At the LAK on r2SCAN geometries level, an O atom (bonded to 2 Ga and 1 Zn; 3.05 Å from the defect) at an O vacancy holding one H (charge -1; as H on metal; the missing O was bonded to 1 In, 1 Ga and 2 Zn; nearest metals Zn at 1.9 Å, Zn at 2.0 Å, Ga at 2.0 Å, In at 2.2 Å and Zn at 2.8 Å) in amorphous indium gallium zinc oxide with an atomic ratio of In:Ga:Zn = 1:3:6 (remark: such values missed their lab check; a learned potential made the glass; it may ionize in a larger cell; metals trap two of the electrons, and in HSE06 such forms are almost never as stable as charge +1) shows an oxygen-17 quadrupolar coupling C_Q of 5.07 MHz.